| Compound | Theory | Remark | log10 k∞ (s⁻¹), upper bound, 200 °C | log10 k∞ (s⁻¹), upper bound, 300 °C | log10 k∞ (s⁻¹), upper bound, 400 °C |
|---|---|---|---|---|---|
| gas-phase reaction BH3(PMe3) → BH3 + PMe3 | a collision-limit estimate on r2SCAN-D4//PBE0-D3(BJ) | not checked against measurements | -2.8 | 0.7 | 3.2 |
| gas-phase reaction Pt(EtCp)2 → Pt(EtCp) + EtCp | a collision-limit estimate on CCSD(T)//PBE0-D3(BJ) | not checked against measurements | -16.2 | -9.6 | -4.9 |